Calculated properties

At the r2SCAN+rVV10 level, CHF3 adsorbed on a free monolayer of WS2 (coverage 0.72 per nm², intact) shows a shortest nonbonded H···S distance between adsorbate H and surface S of 3.09 Å, a largest C-F bond length change upon adsorption of -0.002 Å and a largest C-H bond length change upon adsorption of 0.001 Å.